Q: What does r²SCAN give for Ti6C2N (P42/mnm)?
A: The charge-current spin polarization Pj (majority spin positive) is 0.00 %, the ħω_p (minimum over directions) is 3.34 eV, the plasma frequency maximized over polarization directions is 3.92 eV, the ρλ product is 13.8 10⁻¹⁶ Ω m², the resistivity × electron MFP, best axis is 11.6 10⁻¹⁶ Ω m² and the (ρλ)_max (worst axis) is 15.1 10⁻¹⁶ Ω m².

Task: estimate the r²SCAN+rVV10 result for sodium lead chloride (Na2Pb3Cl8) (C2/m).
Answer: theoretical band gap 3.82 eV

Q: What does Boltzmann equation in r²SCAN give for BeAlAsTe (P3m1) (temperature: 300, grain: 20)?
A: The κl,avg (300 K, phonon BTE, r2SCAN) is 49.79 W m⁻¹ K⁻¹, the smallest eigenvalue of the κL tensor at 300 K (r2SCAN-BTE) is 37.83 W m⁻¹ K⁻¹, the r2SCAN Boltzmann-transport lattice thermal conductivity anisotropy (highest/lowest direction) at 300 K is 1.47, the r2SCAN Boltzmann-equation mean phonon linewidth relative to frequency at 300 K is 0.33 %, the fraction of the phonon thermal conductivity carried by interband tunneling at 300 K (r2SCAN BTE) is 0.03 % and the direction-averaged κL (r2SCAN, 300 K, 20 nm grains) is 6.4 W m⁻¹ K⁻¹.

Task: estimate the HSE06 result for thallium iron sulfide (Tl3FeS4) (C2).
Answer: theoretical band gap 1.74 eV

Task: estimate the r²SCAN+rVV10 result for GaSiSe (R-3m).
Answer: formation energy -0.44 eV atom⁻¹

Q: What does r²SCAN+rVV10 give for MgCdP4 (F222)?
A: The magnetic moment is 0.00 μ_B/atom.

Q: What does r²SCAN give for the (0001) face of tungsten osmium nitride (W2OsN) (P63/mmc)?
A: The E_vac − EF is 5.77 eV.

Task: estimate the HSE06 result for barium actinium zinc telluride (BaAc2ZnTe5) (I4/mcm).
Answer: theoretical smallest direct gap 1.24 eV

Q: What does r²SCAN give for zirconium bismuth sulfide (Zr5Bi3S) (P63/mcm)?
A: The formation energy is -0.77 eV atom⁻¹.

Task: estimate the Boltzmann equation in the hybrid HSE06 result for SnGeO4 (I41md) (temperature: 300).
Answer: average lattice thermal conductivity at 300 K (HSE06) 17.6 W m⁻¹ K⁻¹, lattice contribution to the thermal conductivity at 300 K, minimized over direction (Boltzmann equation, HSE06 hybrid functional) 13.98 W m⁻¹ K⁻¹, lattice thermal conductivity anisotropy ratio κ_max/κ_min at 300 K (BTE, HSE06) 1.77, HSE06 mean relative line width of the phonon modes at 300 K from the Peierls-Boltzmann equation 1.40 % and proportion of lattice thermal conductivity due to interband phonon tunnelling at 300 K (Boltzmann transport, HSE06) 3.33 %

Q: What does evGW0 from r²SCAN give for ScSbSe3 (R3m)?
A: The minimum vertical QP gap in eigenvalue-only self-consistent GW with fixed W (evGW0) is 1.39 eV.

Q: What does r²SCAN+rVV10 give for the Mg(OH)Br(10-10) surface (P63mc) (another cut)?
A: The γ_surf is 0.65 J/m^2.

Task: estimate the r²SCAN result for BaCaAg4 (P6/mmm).
Answer: density ρ 6.38 g/cm³, E_compound − E_competing phases -1 meV per atom, cohesive energy (E_coh) 2.88 eV atom⁻¹ and electronic density of states at the Fermi level N(EF) 0.31 per eV per atom

Task: estimate the Boltzmann equation in PET-MAD, on a structure that the potential relaxed and DFT didn't result for bismuth zinc oxide (Bi2Zn3O6) (I-4) (temperature: 300).
Answer: average phonon broadening relative to mode frequency at 300 K from the BTE with a machine-learning force field 8.12 %

Q: What does PBEsol give for LaZnGa2AlP4O (P63mc)?
A: The formation energy is -1.03 eV atom⁻¹.

Q: What does r²SCAN give for BiTa3S6 (P6322)?
A: The formation energy is -1.01 eV atom⁻¹.

Q: What does r²SCAN give for TlSnF6 (R-3)?
A: The density ρ is 5.59 g/cm³, the E_compound − E_competing phases is 75 meV per atom, the cohesive energy (E_coh) is 3.70 eV atom⁻¹ and the electronic density of states at the Fermi level N(EF) is 0.06 per eV per atom.

Task: estimate the Boltzmann equation in r²SCAN+U result for hafnium molybdenum oxide (Hf2MoO6) (P-1) (remark: without scattering by spins).
Answer: ratio of κph along the most conductive direction to that along the least conductive (300 K, Boltzmann equation, r²SCAN+U) 1.68, r2SCAN+U BTE phonon thermal conductivity κph in the direction of poorest heat conduction at 300 K 15.02 W m⁻¹ K⁻¹, Tr(κph)/3 at 300 K from the phonon Boltzmann equation at the r2SCAN+U level 19.38 W m⁻¹ K⁻¹ and r2SCAN+U direction-averaged lattice thermal conductivity κL for 20 nm grains at 300 K 6.3 W m⁻¹ K⁻¹

Task: estimate the r²SCAN+D4 result for gallium iodide (GaI) (Fm-3m).
Answer: formation energy -0.27 eV atom⁻¹

Task: estimate the r²SCAN result for MgAs4 (P41212).
Answer: magnetic moment 0.00 μ_B/atom

Task: estimate the the Boltzmann equation for a metal (on r²SCAN's electron-phonon coupling, with PBEsol's spin-orbit correction) result for zeta-phase Ta4C3 (spin-orbit: if heavy).
Answer: ρph(300 K) from r2SCAN with any SOC correction 24.47 μΩ·cm, r2SCAN electron-phonon resistivity at 300 K in the lowest-resistivity direction, including any SOC correction 20.43 μΩ·cm, ρ_max/ρ_min over directions (r2SCAN, SOC-corrected where applicable) 1.98, electron mean free path λ at 300 K (r2SCAN, with any SOC correction) 9.3 nm, electron momentum relaxation time at 300 K (Drude model) 13.7 fs and electrical resistivity of a square nanowire 8 nm wide at 300 K (r2SCAN, with any SOC correction) 40.1 μΩ·cm

Q: What does PBEsol give for magnesium nickel boride (Mg3Ni20B6) (Fm-3m)?
A: The density ρ is 7.64 g/cm³, the E_compound − E_competing phases is -9 meV per atom and the electronic density of states at the Fermi level N(EF) is 0.50 per eV per atom.

Q: What does r²SCAN+rVV10 give for Sb8O8BrCl3F4 (P1)?
A: The volume per atom is 19.2 Å³ per atom.

Task: estimate the HSE06 result for strontium copper oxide (Sr4Cu2O7) (C2/m) (temperature: 600).
Answer: c-axis κl at T = 600 K obtained by solving the BTE at the HSE06 level 1.57 W m⁻¹ K⁻¹